r²SCAN gives P on Si's site next to a vacancy of Si in alpha-quartz SiO2 [P3221] (net spin 2 μB at charge +1 and 1 μB at charge 0) (remark: this method missed its lab check) a transition level ε(+/0) measured from the VBM of 1.64 eV and a transition level ε(+/0) measured down from the CBM of 4.97 eV.